Simulation summary

a-InGaZnO4 model prepared by cooling at 270 K/ps, In atom (with a share of the trapped electrons; neighbours O at 2.09, 2.16, 2.18 and 2.19 Å; nearest metal Ga at 2.88 Å; 1.9 Å from the defect) at an O vacancy (charge 0; the missing O was bonded to 2 In, 1 Ga and 1 Zn; nearest metals Ga at 1.6 Å, In at 1.9 Å, Zn at 2.0 Å, In at 2.3 Å and In at 3.6 Å) by LAK ΔSCF on r2SCAN geometries (remark: not checked against measurements; a learned potential made the glass) → In 3d BE shift vs. mean In BE of the defect-free film -0.18 eV